Formula, Space group, Functional, Result
B12H18N2Na2, P-3m1, HSE06, calculated least direct gap 6.59 eV; calculated band gap with spin-orbit coupling 6.57 eV
Au3PdZr2, P4mm, r2SCAN, elastic constant (C11) 198 GPa; elastic constant (C12) 160 GPa; elastic constant (C13) 117 GPa; elastic constant (C33) 305 GPa; elastic constant (C44) 63.3 GPa; elastic constant (C66) 107 GPa
AuBa2NPt, P4/mmm, r2SCAN+rVV10, absorption of a small sphere in water (400 to 700 nm) 25 μm²/μm³; absorption of a small sphere in water (700 to 1350 nm) 13 μm²/μm³
F8Pb2Ru, C2/m, r2SCAN, Curie Weiss temperature -3.1 K